Task: estimate the DFT-r2SCAN result for interstitial B in Ti2N [P42/mnm] (another low site, B takes a site of N and pushes that atom out, B next to 6 Ti, host N displaced off the lattice sites, 0.04 Å from the nearest ideal N site).
Answer: closest B-Ti contact 2.13 angstrom

Q: What does DFT-r2SCAN give for B trapped at a vacancy of Si in Ti5Si3 [P6_3/mcm, no. 193] (B next to 9 Ti)?
A: The closest B-Ti contact is 2.39 angstrom and the off-center displacement of B from the vacancy at the nearest ideal Si site is 0.10 angstrom.